r2SCAN+U gives Cu3GeCl2F6 in C2/m, monoclinic a first-neighbor distance r(Ge–F) of 1.80 Å, a first-neighbor distance r(Cu–F) of 2.23 Å and a first-neighbor distance r(Cu–Cl) of 2.24 Å.